In4ZnMgO8 (F-43m) / DFT-PBE (remark: doubtful) / direction-averaged hole mass m_h (harmonic mean) 1.681 m₀